First-principles data

When the reaction O-SiMe3* + Si2Cl6 → O-Si(SiCl3)Cl2* + SiMe3Cl (inhibitor's displacement; following O-H* + SiMe3(NMe2) → O-SiMe3* + HNMe2; the grafted Si is bonded to one O of the surface; SiCl3 = trichlorosilyl) on α-cristobalite SiO<sub>2</sub>(101) with single silanols (one OH per surface Si) at 4.9 per nm² (1.63 nm² cell) is calculated with ωB97M-V//r2SCAN+rVV10 (remark: not checked against measurements), the E<sub>ads</sub> before reaction (negative = bound) is -0.71 eV, the E(separated products) − E(separated reactants) is -0.34 eV, the reaction energy excluding product desorption (separated reactants to adsorbed products) is -0.87 eV and the desorption energy of the gas-phase product is 0.53 eV. We ran RPBE//r2SCAN+rVV10 on the reaction Si2H6(g) → Si2H5* + H* (dissociative adsorption) at two neighbouring rebonded atoms at a step's foot (bare Si and bare Si) on otherwise H-saturated Si(001)(2×1) containing rebonded SB steps (4.73 nm² cell) (remark: not checked against measurements) and found that its E<sub>ads</sub> before reaction (negative = bound) is 0.23 eV and its ΔE<sub>rxn</sub> from the separated reactants to the product is -1.91 eV.